Computed values

At the r2SCAN meta-GGA level, Fe₃Si (space group Immm) shows a plasma energy of 5.42 eV, an rms band velocity at the Fermi level of 5.07 ×10⁵ m/s, an electrical resistivity times electron MFP of 10.2 ×10⁻¹⁶ Ω m², a smallest principal plasma frequency of 5.08 eV, a largest principal value of ωp of 5.60 eV and a product of resistivity and electron mean free path along the most favourable axis of 8.86 ×10⁻¹⁶ Ω m². At the r2SCAN meta-GGA level, SrCu₂Au₁₀ (space group Fmmm) shows a plasma energy of 5.03 eV, an rms band velocity at the Fermi level of 8.74 ×10⁵ m/s, an electrical resistivity times electron MFP of 18.0 ×10⁻¹⁶ Ω m², a smallest principal plasma frequency of 4.88 eV, a largest principal value of ωp of 5.29 eV and a product of resistivity and electron mean free path along the most favourable axis of 17.0 ×10⁻¹⁶ Ω m². At the r2SCAN meta-GGA level, Ba2InGa4Ge3 (space group P-4m2) shows a plasma energy of 4.51 eV, an rms band velocity at the Fermi level of 8.51 ×10⁵ m/s, an electrical resistivity times electron MFP of 22.6 ×10⁻¹⁶ Ω m², a smallest principal plasma frequency of 0.89 eV, a largest principal value of ωp of 5.49 eV and a product of resistivity and electron mean free path along the most favourable axis of 15.5 ×10⁻¹⁶ Ω m². At the r2SCAN meta-GGA level, Sc₃Cu₂ (space group P4/mbm) shows a plasma energy of 2.53 eV, an rms band velocity at the Fermi level of 2.27 ×10⁵ m/s, an electrical resistivity times electron MFP of 19.3 ×10⁻¹⁶ Ω m², a smallest principal plasma frequency of 2.22 eV, a largest principal value of ωp of 3.05 eV and a product of resistivity and electron mean free path along the most favourable axis of 14.5 ×10⁻¹⁶ Ω m². According to r2SCAN meta-GGA, CoNiRh2 (space group P4/mmm) has a plasma energy of 6.75 eV, an rms band velocity at the Fermi level of 5.32 ×10⁵ m/s, an electrical resistivity times electron MFP of 6.58 ×10⁻¹⁶ Ω m², a smallest principal plasma frequency of 6.73 eV, a largest principal value of ωp of 6.79 eV and a product of resistivity and electron mean free path along the most favourable axis of 6.45 ×10⁻¹⁶ Ω m². At the r2SCAN meta-GGA level, CaMg5Ni2 (space group Immm) shows a plasma energy of 5.08 eV, an rms band velocity at the Fermi level of 5.95 ×10⁵ m/s, an electrical resistivity times electron MFP of 12.5 ×10⁻¹⁶ Ω m², a smallest principal plasma frequency of 4.81 eV, a largest principal value of ωp of 5.23 eV and a product of resistivity and electron mean free path along the most favourable axis of 11.7 ×10⁻¹⁶ Ω m². At the r2SCAN meta-GGA level, TaNb₁₄Pd (space group Cmmm) shows a plasma energy of 5.49 eV, an rms band velocity at the Fermi level of 4.45 ×10⁵ m/s, an electrical resistivity times electron MFP of 7.76 ×10⁻¹⁶ Ω m², a smallest principal plasma frequency of 4.85 eV, a largest principal value of ωp of 6.49 eV and a product of resistivity and electron mean free path along the most favourable axis of 5.66 ×10⁻¹⁶ Ω m². At the r2SCAN meta-GGA level, Sc₄Ru₂RhGa (space group R-3m) shows a plasma energy of 4.13 eV, an rms band velocity at the Fermi level of 4.17 ×10⁵ m/s, an electrical resistivity times electron MFP of 13.0 ×10⁻¹⁶ Ω m², a smallest principal plasma frequency of 4.13 eV, a largest principal value of ωp of 4.14 eV and a product of resistivity and electron mean free path along the most favourable axis of 12.7 ×10⁻¹⁶ Ω m².